First-principles data

* C_3≡C• centre near the SiO2/diamond(111) interface, 0.9 Å into the diamond from interface 1: HISS (remark: one site in one model; shallow levels aren't counted) stable charge with the Fermi level at the VBM of diamond 1 e, stable charge with the Fermi level at the CBM of diamond -1 e